DFT results

When the (116) surface of Ga2SnBi2 [I4/mmm] is calculated with r2SCAN meta-GGA, the non-dissociative H₂O adsorption energy with the r2SCAN functional is -0.15 eV.
We ran r2SCAN meta-GGA on the (001) surface plane of Pd-Tl compound Pd₂₉Tl₇ [Pmm2] and found that its non-dissociative H₂O adsorption energy with the r2SCAN functional is -0.44 eV.
We ran r2SCAN meta-GGA on the (0001) surface plane of magnesium titanium nitride MgTi₂N [P3̄m1] and found that its non-dissociative H₂O adsorption energy with the r2SCAN functional is -0.39 eV.
We ran r2SCAN meta-GGA on L12 Mn₃Sb(111) [Pm3̄m] and found that its non-dissociative H₂O adsorption energy with the r2SCAN functional is -0.37 eV.
We ran r2SCAN meta-GGA on the (010) surface plane of iron cobalt nickel silicide Fe₅Co₉NiSi₅ [Imm2] and found that its non-dissociative H₂O adsorption energy with the r2SCAN functional is -0.54 eV.
We ran r2SCAN meta-GGA on the (111) surface plane of Fe-Sn compound Fe₆Sn₂₃ [Fm3̄m] and found that its non-dissociative H₂O adsorption energy with the r2SCAN functional is -0.15 eV.
We ran r2SCAN meta-GGA on Zn₈FeGa₃O₉N₃(010) [P1] and found that its non-dissociative H₂O adsorption energy with the r2SCAN functional is -1.00 eV.
We ran r2SCAN meta-GGA on the (110) surface plane of Ni-Cd compound NiCd₄ [Im3̄m] and found that its non-dissociative H₂O adsorption energy with the r2SCAN functional is -0.26 eV.
We ran r2SCAN meta-GGA on the (001) surface plane of W-Mo compound WMo [Cmme] and found that its non-dissociative H₂O adsorption energy with the r2SCAN functional is -0.62 eV.
We ran r2SCAN meta-GGA on the (130) surface plane of hafnium zinc nitride Hf₄ZnN₂ [Cmcm] and found that its non-dissociative H₂O adsorption energy with the r2SCAN functional is -0.99 eV.
We ran r2SCAN meta-GGA on the (0001) surface plane of calcium bismuth selenide Ca₂Bi₁₂Se₂₁ [R3̄] and found that its non-dissociative H₂O adsorption energy with the r2SCAN functional is -0.12 eV.
When the (010) surface plane of Nb-Rh compound NbRh₅ [Cmmm] is calculated with r2SCAN meta-GGA, the non-dissociative H₂O adsorption energy with the r2SCAN functional is -0.44 eV.